DFT results

Ag5F3Br2 (space group C2/m) / HSE06 / theoretical widest gap near the Fermi level: 1.460 eV / theoretical gap between filled and empty levels: 1.460 eV
ScRh4Ga3 (space group R-3m), neutral Sc-on-Rh antisite (14-fold site), 32-atom cell / HSE06 / density of states within about 0.4 eV of the Fermi level: 0.269 states/eV per atom
GaFeMn(110) (space group I4mm), 9.2 Å film / PBEsol (remark: doubtful: the cells may be in different spin or electronic states, so their differences needn't come from the stated change) / largest spin moment on one atom: 2.534 μB
ZnNaK2F6, (110) surface slab, about 9 Å thick / PBEsol / theoretical band gap: 0.00 eV